First-principles data

an isolated HfO2(111) slab of 5 cation planes built from the cubic P-43m phase (with 2 H2O taken up on each face per 44 Å² cell) was studied in r2SCAN+rVV10 (remark: not checked against measurements; the film left that phase as it relaxed, and what it became depends on the search; sensitive to the arrangement of H), where its deviation of the cation interplanar spacing d_1,2 from its bulk value (planes indexed from the higher-vacuum-level surface) equals 2.3 %, its deviation of the cation interplanar spacing d_2,3 from its bulk value (planes indexed from the higher-vacuum-level surface) equals 2.2 %, its deviation of the cation interplanar spacing d_3,4 from its bulk value (planes indexed from the higher-vacuum-level surface) equals 2.5 % and its deviation of the cation interplanar spacing d_4,5 from its bulk value (planes indexed from the higher-vacuum-level surface) equals 3.9 %.